Formula, Space group, System, Method, Remark, Result
SnF4(001), -, "reaction Sn* + 4 F* + CH3SH(g) → Sn vacancy + SnF3(SCH3)(g) + HF(g) at a top Sn atom (originally bonded to 6 F), 1.65 nm² cell", rev-vdW-DF2//r2SCAN+rVV10, r2SCAN+rVV10 missed its lab check on which materials etch, overall reaction energy per atom removed 2.88 eV
β-Ga2O3, C2/m, "Ge on Ga's site next to Zn on Ga's site, charge 0, on the Ga site with 4 O at 1.84 to 1.87 Å", r²SCAN, such values missed their lab check, initial-state O 1s binding-energy shift from the perfect crystal (one atom 3.2 Å from the defect's centre) 0.72 eV; initial-state O 1s binding-energy shift from the perfect crystal (one atom 3.3 Å from the defect's centre) -0.71 eV; initial-state O 1s binding-energy shift from the perfect crystal (one atom 3.7 Å from the defect's centre) 0.05 eV; initial-state O 1s binding-energy shift from the perfect crystal (one atom 4.2 Å from the defect's centre) -0.07 eV